1. cis-diamminedichloroplatinum: r2SCAN+rVV10 Bader volume averaged over Pt sites 19.5 Å^3, Bader volume averaged over N sites 13.3 Å^3, Bader volume averaged over H sites 3.3 Å^3, Bader volume averaged over Cl sites 29.2 Å^3
2. hafnium nickel silicide HfNi15Si4 [P4/mmm]: r2SCAN Bader volume averaged over Hf sites 11.5 Å^3, Bader volume averaged over Ni sites 10.8 Å^3, Bader volume averaged over Si sites 10.9 Å^3
3. intermetallic Ca2MgZn4In3 [P-4m2]: r2SCAN Bader volume averaged over Ca sites 15.8 Å^3, Bader volume averaged over Mg sites 8.1 Å^3, Bader volume averaged over Zn sites 23.9 Å^3, Bader volume averaged over In sites 29.6 Å^3
4. thallium calcium protactinium sulfide Tl2CaPaS4 [P2/m]: r2SCAN+rVV10 Bader volume averaged over Tl sites 30.0 Å^3, Bader volume averaged over Ca sites 13.3 Å^3, Bader volume averaged over Pa sites 20.1 Å^3, Bader volume averaged over S sites 29.5 Å^3
5. K7(P6O18)(NO3)·H2O [P1]: r2SCAN Bader volume averaged over K sites 20.3 Å^3, Bader volume averaged over P sites 3.0 Å^3, Bader volume averaged over N sites 5.6 Å^3, Bader volume averaged over H sites 1.9 Å^3, Bader volume averaged over O sites 17.5 Å^3
6. Ce3NiPt2InSn2 [Amm2]: r2SCAN Bader volume averaged over Ce sites 20.5 Å^3, Bader volume averaged over Ni sites 16.8 Å^3, Bader volume averaged over Pt sites 26.8 Å^3, Bader volume averaged over In sites 22.4 Å^3, Bader volume averaged over Sn sites 24.1 Å^3
7. strontium palladium phosphide Sr2Pd6P [C2/m]: r2SCAN Bader volume averaged over Sr sites 16.7 Å^3, Bader volume averaged over Pd sites 19.7 Å^3, Bader volume averaged over P sites 14.9 Å^3
8. KTeOF3 [P4_2/n]: r2SCAN Bader volume averaged over K sites 19.8 Å^3, Bader volume averaged over Te sites 16.8 Å^3, Bader volume averaged over O sites 15.4 Å^3, Bader volume averaged over F sites 16.1 Å^3
9. sodium mercury technetium oxide NaHg2TcO4 [I-4m2]: r2SCAN+rVV10 Bader volume averaged over Na sites 8.9 Å^3, Bader volume averaged over Hg sites 42.7 Å^3, Bader volume averaged over Tc sites 10.7 Å^3, Bader volume averaged over O sites 18.9 Å^3
10. C7H10FN3O3S [P-1]: r2SCAN+rVV10 Bader volume averaged over C sites 9.5 Å^3, Bader volume averaged over H sites 4.2 Å^3, Bader volume averaged over O sites 16.7 Å^3, Bader volume averaged over N sites 16.7 Å^3, Bader volume averaged over S sites 5.1 Å^3, Bader volume averaged over F sites 17.0 Å^3
11. strontium copper manganese sulfide SrCuMnS3 [P2_1/m]: r2SCAN Bader volume averaged over Sr sites 18.5 Å^3, Bader volume averaged over Cu sites 11.9 Å^3, Bader volume averaged over Mn sites 10.5 Å^3, Bader volume averaged over S sites 25.9 Å^3
12. copper rhodium selenide CuRhSe2 [R-3m]: r2SCAN Bader volume averaged over Cu sites 22.4 Å^3, Bader volume averaged over Rh sites 15.5 Å^3, Bader volume averaged over Se sites 23.2 Å^3
13. intermetallic CaLa7Y4 [P-1]: r2SCAN Bader volume averaged over Ca sites 19.6 Å^3, Bader volume averaged over La sites 40.7 Å^3, Bader volume averaged over Y sites 35.5 Å^3
14. niobium gallium nitride Nb10Ga6N [P-31m]: r2SCAN Bader volume averaged over Nb sites 15.6 Å^3, Bader volume averaged over Ga sites 17.5 Å^3, Bader volume averaged over N sites 10.6 Å^3
15. intermetallic La3Mg3IrIn2 [P-62m]: r2SCAN Bader volume averaged over La sites 26.3 Å^3, Bader volume averaged over Mg sites 9.4 Å^3, Bader volume averaged over Ir sites 46.2 Å^3, Bader volume averaged over In sites 44.6 Å^3
16. intermetallic CaScPd2Al4 [Amm2]: r2SCAN Bader volume averaged over Ca sites 13.0 Å^3, Bader volume averaged over Sc sites 12.5 Å^3, Bader volume averaged over Pd sites 31.8 Å^3, Bader volume averaged over Al sites 14.4 Å^3
17. intermetallic FeRuIr2 [I4/mmm]: r2SCAN Bader volume averaged over Fe sites 9.3 Å^3, Bader volume averaged over Ru sites 13.4 Å^3, Bader volume averaged over Ir sites 15.8 Å^3
18. YbPuSi2O7 [C2]: r2SCAN+U Bader volume averaged over Yb sites 13.3 Å^3, Bader volume averaged over Pu sites 18.4 Å^3, Bader volume averaged over Si sites 2.8 Å^3, Bader volume averaged over O sites 15.6 Å^3
19. intermetallic Nb5W2Mo5 [C2/m]: r2SCAN Bader volume averaged over Nb sites 15.1 Å^3, Bader volume averaged over W sites 18.9 Å^3, Bader volume averaged over Mo sites 17.1 Å^3
20. Y3PtAgAuIn3 [P-6]: r2SCAN Bader volume averaged over Y sites 15.9 Å^3, Bader volume averaged over Pt sites 29.3 Å^3, Bader volume averaged over Ag sites 22.8 Å^3, Bader volume averaged over Au sites 30.0 Å^3, Bader volume averaged over In sites 24.1 Å^3
21. chromium hafnium vanadium oxide CrHfVO6 [P4_2nm]: r2SCAN+U Bader volume averaged over Cr sites 7.7 Å^3, Bader volume averaged over Hf sites 9.9 Å^3, Bader volume averaged over V sites 6.2 Å^3, Bader volume averaged over O sites 12.0 Å^3
22. intermetallic YMg14Cu [P-6m2]: r2SCAN Bader volume averaged over Y sites 23.2 Å^3, Bader volume averaged over Mg sites 18.6 Å^3, Bader volume averaged over Cu sites 38.0 Å^3
23. AgZn2GaO4 [I-42m]: r2SCAN Bader volume averaged over Ag sites 18.8 Å^3, Bader volume averaged over Zn sites 10.6 Å^3, Bader volume averaged over Ga sites 8.7 Å^3, Bader volume averaged over O sites 13.0 Å^3
24. intermetallic BaGaSn3 [I4mm]: r2SCAN Bader volume averaged over Ba sites 29.2 Å^3, Bader volume averaged over Ga sites 22.8 Å^3, Bader volume averaged over Sn sites 32.0 Å^3